Simulation summary

crystal & space group & case & theory & remark & result \\
\hline
alpha-cristobalite SiO2 (101) surface carrying 4.9 × 10¹⁴ single silanols/cm² & - & band of the umbrella of CH3 bonded to O (one mode per cell) at the reacting site after the step O-H* + Hf(MeCp)2Me(OMe) → O-Hf(MeCp)Me(OMe)* + MeCpH, lateral cell size 1.6 nm² & rev-vdW-DF2 & such values missed their lab check in r2SCAN+rVV10; the product may have lower forms & harmonic frequency 1423 1/cm \\
Ru(0001) (clean) & - & band of the Mo-Cl stretch of Cl bonded to Mo and Ru (one mode per cell) at the reacting site before the step MoCl3* → MoCl2* + Cl* (earlier: MoCl5 dissociates at its bond to Cl, then the fragment gives Cl to the face), lateral cell size 1.0 nm² & DFT-PBEsol & such values missed their lab check in r2SCAN+rVV10; other bonds also changed, which the equation doesn't show & harmonic frequency 329 1/cm \\
GaN & - & N_i-Si_Ga, charge +1, Cs symmetry, local vibrational mode: the 4th highest of 11 & DFT-r2SCAN & may lie within the host's longitudinal optical band & harmonic vibrational frequency 778 1/cm; ω_harm (defect ²⁸Si → ³⁰Si) 775 1/cm \\
hydroxylated monoclinic HfO2(-111), with 2.3 terminal OH and 2.3 bridging OH per nm² & - & band of the O-H stretch of OH bonded to Hf (one mode per cell) at the reacting site before the step OH* + MeSO3H → O3SMe* + H2O, 1.3 nm² cell & r²SCAN+rVV10 & such values missed their lab check in r2SCAN+rVV10 & harmonic frequency 3809 1/cm; anharmonic frequency (Morse estimate) 3623 1/cm; harmonic frequency ω of the deuterated analog (D for H) 2772 1/cm \\
β-Si3N4(0001) with 6.0 NH2/nm² and 6.0 NH/nm² & - & band of the bend of CH bonded to two C and Ru (mixed with the C-C stretch of CH2 bonded to two C; the 4th highest in wavenumber of 7 such; one mode per cell) at the reacting site after the step Ru(chd)(CO)3 → Ru(chd)(CO)2* + CO (chd = 1,3-cyclohexadiene), lateral cell size 1.5 nm² & DFT-PBEsol & such values missed their lab check in r2SCAN+rVV10; the product may have lower forms & harmonic frequency 1056 1/cm \\
amorphous InGaZnO4 surface with 6.9 OH groups per nm² & - & band of the scissor of SiH2 bonded to N and O (one mode per cell) at the reacting site before the step O-SiH2(NHtBu)* + H2O → O-SiH2(OH)* + tBuNH2 (earlier: SiH2(NHtBu)2 binds at O-H and loses NHtBu as tBuNH2), lateral cell size 1.2 nm² & r²SCAN+rVV10 & such values missed their lab check in r2SCAN+rVV10; one small patch, and a learned potential made the glass & harmonic frequency 955 1/cm; harmonic frequency ω of the deuterated analog (D for H) 702 1/cm \\
4H-CSi & P6_3mc & O_C-N_C, 4H polytype, charge -1, C1 symmetry, local vibrational mode: the highest of 2, an asymmetric Si-O-Si stretch & DFT-r2SCAN & - & harmonic vibrational frequency 1026 1/cm; harmonic vibrational frequency with ¹⁸O substituted for ¹⁶O at the defect O atom 995 1/cm; harmonic wavenumber with ¹³C in place of ¹²C at one nearby C 1019 1/cm \\
zinc-blende GaAs & F-43m & B on Ga's site next to Sn on Ga's site, charge +1, Cs symmetry, local vibrational mode: the highest of 3 & RPBE at r²SCAN's lattice & - & harmonic frequency calculated in the 64-atom host supercell with one k-point 525 1/cm \\
wurtzite ZnO & P63mc & S on O's site next to a vacancy of O, charge 0, Cs symmetry, local vibrational mode: the 2nd highest of 3, in a phonon gap & HSE06 at r²SCAN's lattice & its lab check passed, but had no case like this & harmonic vibrational frequency 354 1/cm \\
dimerized Ge(100)-(2×1) slab with one Ge–SH and one Ge–H bond per dimer (all Ge–SH on the same side of the row) & - & band of the Si-S stretch of S bonded to Ge and Si (one mode per cell) at the reacting site after the step S-H* + SiMe3(NMe2) → S-SiMe3* + HNMe2, lateral cell size 1.3 nm² & DFT-PBEsol & the product may have lower forms & harmonic frequency 438 1/cm \\
H/Si(100)-(2×1) at 1 ML coverage (one H on each dimerized Si) & - & band of the bend of CH bonded to two C (the 7th highest in wavenumber of 9 such; one mode per cell) at the reacting site after the step Si-H* + SiPh(OMe)3 → Si-SiPh(OMe)2* + MeOH, lateral cell size 1.2 nm² & r²SCAN+rVV10 & the product may have lower forms & harmonic frequency 871 1/cm; harmonic frequency ω of the deuterated analog (D for H) 678 1/cm \\
bare AlN(10-10) & - & band of the antisymmetric Al-N stretch of N bonded to three Al and Hf (the 3rd highest in wavenumber of 3 such; one mode per cell) at the reacting site after the step Hf(NMe2)4 → Hf(NMe2)3* + NMe2*, 0.9 nm² cell & DFT-PBEsol & the product may have lower forms & harmonic frequency 660 1/cm \\
alpha-Al2O3 & R-3c & O_i-O_i, charge +2, C1 symmetry, local vibrational mode: the 2nd highest of 2, mainly a stretch of O-O & DFT-r2SCAN & its lab check passed, but had no case like this & harmonic vibrational frequency 1098 1/cm; harmonic wavenumber ν̃ of the doubly ¹⁸O-labelled defect (both ¹⁶O replaced) 1067 1/cm; harmonic LVM frequency (¹⁸O instead of ¹⁶O on one atom 1.38 Å away from the defect oxygen) 1069 1/cm \\
Mo(110) (clean) & - & band of the in-plane vibration of H bonded to three Mo (mixed with the up-and-down vibration of H bonded to three Mo; the 3rd highest in wavenumber of 3 such; 2 modes per cell) at the reacting site after the step SiH3* → SiH2* + H* (earlier: SiH4 dissociates at its bond to H), lateral cell size 1.1 nm² & r²SCAN+rVV10 & such values missed their lab check in r2SCAN+rVV10; the product may have lower forms & intensity-weighted average harmonic wavenumber 790 1/cm; harmonic frequency ω of the deuterated analog (D for H) 559 1/cm \\
bare InAs(110) & - & band of the symmetric C-H stretch of CH3 bonded to Si (3 modes per cell) at the reacting site after the step SiMe3(NMe2) → SiMe3* + NMe2*, 1.6 nm² cell & r²SCAN+rVV10 & the product may have lower forms & intensity-weighted average harmonic wavenumber 2987 1/cm; anharmonic frequency (Morse estimate) 2857 1/cm; harmonic frequency ω of the deuterated analog (D for H) 2144 1/cm \\
GaP & - & H_i-S_P, charge 0, C3v symmetry, local vibrational mode: the highest of 3 found about its light atoms, mainly a stretch of Ga-H & PBEsol at r²SCAN's lattice & - & harmonic frequency calculated in the 64-atom host supercell with one k-point 1580 1/cm \\
InP(110), clean surface & - & band of the rock of CH3 bonded to Si (mixed with the antisymmetric Si-C stretch of CH3 bonded to Si; the 3rd highest in wavenumber of 4 such; 2 modes per cell) at the reacting site after the step SiMe3(NMe2) → SiMe3* + NMe2*, lateral cell size 1.5 nm² & DFT-PBEsol & the product may have lower forms & intensity-weighted average harmonic wavenumber 732 1/cm \\
bixbyite In2O3 & Ia-3 & Zn_In-N_O, charge +3, C1 symmetry, local vibrational mode: the highest of 3 & HSE06 at r²SCAN's lattice & its lab check passed, but had no case like this & harmonic vibrational frequency 1224 1/cm \\
cubic O3Y2 & Ia-3 & Si_Y-Hf_Y, charge -1, C1 symmetry, local vibrational mode: the 2nd highest of 2 found about its light atoms, mainly a stretch of O-Si & RPBE at r²SCAN's lattice & its lab check passed, but had no case like this & harmonic vibrational frequency 681 1/cm \\